We ran DFT (r2SCAN) on ScTiCo2 (space group #225) and found that its largest atomic moment is 1.29 μB, its magnetisation is 0.21 T and its size of the spin polarisation at Fermi level is 75 %.
We ran DFT (r2SCAN) on SrP (space group #189) and found that its energy given off on taking up O2 is 8.53 eV per molecule and its mass that the first step takes up as O2 is 18.0 %.
When InP3O9 (indium metaphosphate) (space group #9) is calculated with hybrid DFT (HSE06), the calculated least direct gap is 6.67 eV.
When MnIr3 (space group P63/mmc) is calculated with DFT (r2SCAN), the volume is 13.9 Å³ per atom.
We ran DFT (r2SCAN) on Mo2MnB2 (space group #127) and found that its calculated band gap is 0.00 eV.
We ran r2SCAN+rVV10 on a (10-10)-oriented TeSe surface (space group #152) and found that its ionization potential is 5.14 eV.
We ran r2SCAN+rVV10 on the (01-18) surface of Bi8S3 (space group R-3m) and found that its surface energy is 0.51 J/m².
When YSc(BO3)2 (space group #148) is calculated with DFT (r2SCAN), the density is 3.83 g/cm³, the energy above competing phases is 11 meV/atom and the cohesive energy is 7.07 eV/atom.
When a (201)-oriented TeSe2 surface (space group #5) is calculated with r2SCAN+rVV10, the surface energy is 0.28 J/m².
When WB (Cmcm) is measured, the Young's modulus is 608 GPa (β, orthorhombic Bf CrB-type). We ran DFT (r2SCAN) on β-tungsten monoboride and found that its shear modulus is 209 GPa and its Young's modulus is 525 GPa.
We ran DFT (r2SCAN) on BaCu2O2 (space group #141) and found that its mean voltage with Li down to 1.5 V is 1.99 V, its capacity for Li down to 1.5 V is 181 mAh/g, its change of volume with Li down to 1.5 V is 8 % and its share of the capacity that fully reducing Cu could supply is 100 %.
We ran DFT (r2SCAN) on Ag2SiF6 (silver hexafluorosilicate) (space group #12) and found that its net magnetic moment is 0.00 μB per atom.